Simulation summary

Q: What does HSE give for Fe2Pd5Pt in I4/mmm?
A: The density of states within about 0.4 eV of the Fermi energy is 0.376 states/eV per atom, the spin polarization P close to the Fermi level is -38.75 %, the VRH shear modulus G is 72.97 GPa, the Young's modulus E in the Hill approximation is 194.2 GPa, the highest Γ-point phonon frequency of the simulation cell is 252.3 cm-1 and the maximum spin magnetic moment on a single atom is 3.844 Bohr magnetons.